We ran r2SCAN+rVV10 on P4$_2$/mnm RuO$_2$(100) on a Fm-3m CdO(100) substrate and found that its minimum distance across the interface d$_{min}$ is 1.93 Å and its interface dipole potential is 1.31 eV.

We ran r2SCAN+rVV10 on P63/mmc Ti3AlC2(0001) on Pmc21 AlGaN2(010) [wurtzite (10-10)] and found that its minimum distance across the interface d$_{min}$ is 2.04 Å and its interface dipole potential is 0.782 eV.